According to MACE-MPA-0 (machine-learned potential), NaCuC2 (P4/mmm, #123) (remark: without LO-TO splitting) has a highest Γ-point phonon frequency of 1886 cm-1.
At the PBEsol level, Rh3Si (I4/mcm, #140) (remark: without LO-TO splitting) shows a highest Γ-point phonon frequency of 407 cm-1.
At the PBEsol level, BaIrNiZn (R3m) (remark: without LO-TO splitting) shows a highest Γ-point phonon frequency of 243 cm-1.
At the MACE-MPA-0 (machine-learned potential) level, TaNbCrRu (P4mm, #99) (remark: without LO-TO splitting) shows a highest Γ-point phonon frequency of 244 cm-1.
At the PBEsol level, ordered Ta0.2Nb0.8Mn (P4/mmm, #123) (remark: without LO-TO splitting) shows a highest Γ-point phonon frequency of 303 cm-1.
According to r2SCAN, RhCo3Ni2 (P3m1, #156) (remark: without LO-TO splitting) has a highest Γ-point phonon frequency of 287 cm-1.
According to PBEsol, RuPt2Au (R-3m, #166) (remark: without LO-TO splitting) has a highest Γ-point phonon frequency of 219 cm-1.
According to PET-OMAD-S (machine-learned potential), TiRh5Ga4 (P4/mmm, #123) (remark: without LO-TO splitting) has a highest Γ-point phonon frequency of 290 cm-1.